Calculations on monoclinic Sn₂Ge₃Si₃ (Cm, No. 8) with PET-MAD-S 1.6 (machine-learned potential) yield a formation energy of 0.08 eV atom⁻¹.
With r2SCAN, we obtain for triclinic Ga₅In₂As₇ (P1, No. 1) a formation energy of -0.42 eV atom⁻¹.
With PET-OMat-S (machine-learned potential), we obtain for trigonal Sc₂YN₃ (P3̄m1, No. 164) a formation energy of -1.86 eV atom⁻¹.
Calculations on orthorhombic GaInN₂ (Pmc2₁, No. 26) with PBE+D3(BJ)+SOC (remark: doubtful: it includes the strain energy of another functional's geometry) yield a formation energy of -0.37 eV atom⁻¹.
Calculations on orthorhombic Al₃Ni₂La₅ (Cmcm, No. 63) with PBE yield a formation energy of -0.40 eV atom⁻¹.
With MACE-MPA-0 (machine-learned potential), we obtain for Mg2SnCdS4 (P4/mmm) a formation energy of -0.86 eV atom⁻¹.
Experiment gives SnO2 (tetragonal, P42/mnm) a formation enthalpy of -577.6 kJ/mol (298.15 K). With MACE-MPA-0 (machine-learned potential), we obtain for hexagonal SnO₂ (tin dioxide) (P6₃/mmc, No. 194) a formation energy of -1.36 eV atom⁻¹.
Calculations on LuWAs3 (R-3c) with TPSS (remark: doubtful: it includes the strain energy of another functional's geometry) yield a formation energy of -0.18 eV atom⁻¹.
With PET-OMAD-S (machine-learned potential), we obtain for trigonal Mg₃S₂Se (P3m1, No. 156) a formation energy of -1.34 eV atom⁻¹.
With RPBE, we obtain for orthorhombic Hf₂LaKO₆ (Amm2, No. 38) a formation energy of -3.19 eV atom⁻¹.
With PBEsol, we obtain for ScAlO3 (R32) a formation energy of -3.30 eV atom⁻¹.
Calculations on Co6HgSn (R-3m) with SevenNet-l3i5 (machine-learned potential) yield a formation energy of 0.24 eV atom⁻¹.
With PBE, we obtain for In3Li5O4 (C2/m) a formation energy of -1.24 eV atom⁻¹.
Calculations on MgPbCSe (R3m) with PBEsol+D3(BJ) (remark: doubtful: it includes the strain energy of another functional's geometry) yield a formation energy of 0.63 eV atom⁻¹.
With r2SCAN, we obtain for tetragonal NbBiBa₂O₆ (P4/mmm, No. 123) (remark: doubtful: it includes the strain energy of another functional's geometry) a formation energy of -2.58 eV atom⁻¹.
With LDA, we obtain for tetragonal AlCuNiCo (I4̄m2, No. 119) (remark: doubtful: it includes the strain energy of another functional's geometry) a formation energy of -0.24 eV atom⁻¹.
Calculations on Ir3HgN (Pm-3m) with PBE yield a formation energy of 0.73 eV atom⁻¹.
With revPBE, we obtain for cubic GaIn (Pm3̄m, No. 221) a formation energy of 0.03 eV atom⁻¹.
With r2SCAN, we obtain for tetragonal ZrCe₃O₈ (P4/mmm, No. 123) a formation energy of -3.68 eV atom⁻¹.
With PBE, we obtain for orthorhombic Al₅Pt₃Co₂ (Cmmm, No. 65) (remark: doubtful: it includes the strain energy of another functional's geometry) a formation energy of -0.76 eV atom⁻¹.
With PET-OMat-S (machine-learned potential), we obtain for Ta5Mo3 (R32) a formation energy of -0.02 eV atom⁻¹.
Calculations on tetragonal TlZnScC₂ (P4̄m2, No. 115) with PBEsol (remark: doubtful: it includes the strain energy of another functional's geometry) yield a formation energy of 0.72 eV atom⁻¹.
With LDA, we obtain for tetragonal SnCd₂GeAs₄ (I4̄, No. 82) (remark: doubtful: it includes the strain energy of another functional's geometry) a formation energy of -0.05 eV atom⁻¹.
With PBE, we obtain for trigonal VZrSr₂S₆ (P3̄m1, No. 164) a formation energy of -1.48 eV atom⁻¹.